Simulation summary

- Cs1 F2 I1 in P4/mmm: r²SCAN+rVV10 ρ_calc 4.42 g/cm^3, atomization energy per atom 3.00 eV/atom